DFT results

A15 Nb3Rh was studied in TM, where its density of states within about 0.4 eV of the Fermi level equals 0.902 states/eV per atom.